First-principles data

r2SCAN+rVV10 gives SnCdSbAs (Cc) a transmittance of daylight through a film 200 nm thick of 0.00 %, a plasmonic quality −ε1/ε2 at 555 nm of 0.00, a reflectance at 555 nm of 36 % and a contrast of the reflectance between polarisations at 555 nm of 3 points.
r2SCAN+rVV10 gives Sn2Cd2SbAs3 (C2) a transmittance of daylight through a film 200 nm thick of 0.00 %, a plasmonic quality −ε1/ε2 at 555 nm of 0.00, a reflectance at 555 nm of 36 % and a contrast of the reflectance between polarisations at 555 nm of 4 points.